In experiments on unstrained Au (Fm-3m), the plasma energy is 8.6 eV (Drude model), the plasma energy is 8.9 eV (Drude fit with constant interband permittivity) and the plasma energy is 9.03 eV. According to r2SCAN meta-GGA, Au (-3% strain applied along the [001] axis) has a density of states within about 0.2 eV of the Fermi level of 0.270 states/eV per atom, a mean Fermi velocity of 14.31 10⁵ m/s, a Drude plasma energy (mean over directions) of 9.153 eV, a Drude plasma energy (in the basal plane) of 9.167 eV, a Drude plasma energy (along c) of 9.125 eV and a resistivity times mean free path, ρλ (mean over directions) of 8.490 10⁻¹⁶ Ω m².

At the HISS+SOC level, CdSn2Se2Te (P3m1) (-3% biaxial strain in the (0001) plane) shows a density of states within about 0.2 eV of the Fermi level of 0.033 states/eV per atom, an energy relative to the unstrained cell of 13.35 meV/atom and a mean in-plane stress, positive in tension of -2.528 GPa.

At the HISS level, Sr2MgZn (P4/mmm) shows a density of states within about 0.2 eV of the Fermi level of 0.680 states/eV per atom, a mean Fermi velocity of 4.429 10⁵ m/s, a shear modulus (Hill average) of 13.57 GPa, a Young's modulus (Hill average) of 33.47 GPa, an elastic constant C11 of 37.42 GPa and an elastic constant C12 of 10.48 GPa.

According to vdW-DF3-opt1, Hf3Ga5 (Pmmm) has a density of states within about 0.2 eV of the Fermi level of 0.470 states/eV per atom.

According to DFT-LDA, Ge3C (P-3m1) has a density of states within about 0.2 eV of the Fermi level of 0.205 states/eV per atom, a shear modulus (Hill average) of 59.82 GPa, a Young's modulus (Hill average) of 150.3 GPa, an elastic constant C11 of 165.3 GPa, an elastic constant C12 of 67.79 GPa and an elastic constant C13 of 52.73 GPa.

At the DFT (PBEsol) level, Zr2HfLu (Cmmm) (using the ScHfZr2 cell parameters) shows a density of states within about 0.2 eV of the Fermi level of 1.331 states/eV per atom, a mean Fermi velocity of 4.128 10⁵ m/s, a Drude plasma energy (mean over directions) of 5.740 eV and a resistivity times mean free path, ρλ (mean over directions) of 6.995 10⁻¹⁶ Ω m².

According to rev-vdW-DF2, BaPdGaSi2 (I4mm) has a density of states within about 0.2 eV of the Fermi level of 0.317 states/eV per atom.

At the TASK level, ThN (Fm-3m) (using the ScN cell parameters) shows a density of states within about 0.2 eV of the Fermi level of 0.341 states/eV per atom and a mean Fermi velocity of 10.81 10⁵ m/s.

According to r2SCAN meta-GGA, Au3B2 (R-3c) has a density of states within about 0.2 eV of the Fermi level of 0.248 states/eV per atom.

At the r2SCAN meta-GGA level, Zr2CuSb3 (P-4m2) shows a density of states within about 0.2 eV of the Fermi level of 0.486 states/eV per atom, a shear modulus (Hill average) of 46.81 GPa, a Young's modulus (Hill average) of 120.9 GPa, an elastic constant C11 of 150.4 GPa, an elastic constant C12 of 71.30 GPa and an elastic constant C13 of 65.76 GPa.

According to HISS, Sc2Ge (P-3m1) has a density of states within about 0.2 eV of the Fermi level of 0.512 states/eV per atom and a mean Fermi velocity of 2.424 10⁵ m/s.

According to DFT-LDA, Ba2SbO6 (Fm-3m) (remark: doubtful: a missing or small moment may come from starting with too little spin, or none) has a density of states within about 0.2 eV of the Fermi level of 1.417 states/eV per atom.

According to r2SCAN meta-GGA, CuAu I (under uniaxial strain of -2.4% in the [001] direction, other dimensions fixed) has a density of states within about 0.2 eV of the Fermi level of 0.282 states/eV per atom.

According to DFT (PBEsol), WZr2TiN4 (Pmm2) has a density of states within about 0.2 eV of the Fermi level of 0.394 states/eV per atom, a shear modulus (Hill average) of 165.1 GPa, a Young's modulus (Hill average) of 418.3 GPa, a Poisson's ratio (Hill average) of 0.267, a longitudinal speed of sound in a polycrystal of 7.506 km/s and a transverse speed of sound in a polycrystal of 4.231 km/s.

According to r2SCAN-L, In2Al2NAsSb2 (Fmm2) has a density of states within about 0.2 eV of the Fermi level of 0.078 states/eV per atom.

According to r2SCAN+rVV10+SOC, tetragonal MoB has a density of states within about 0.2 eV of the Fermi level of 0.319 states/eV per atom.